| Formula | Symmetry | Method | Remark | Enthalpy of mixing ΔH_mix from the I41/amd end members PbO₂ and ZrO₂ [meV per atom] |
|---|---|---|---|---|
| O₈Pb₃Zr | C222, no. 21 | AM05 | doubtful: it includes the strain energy of another functional's geometry | 17.44 |
| O₈PbZr₃ | C222, no. 21 | AM05 | doubtful: it includes the strain energy of another functional's geometry | 17.65 |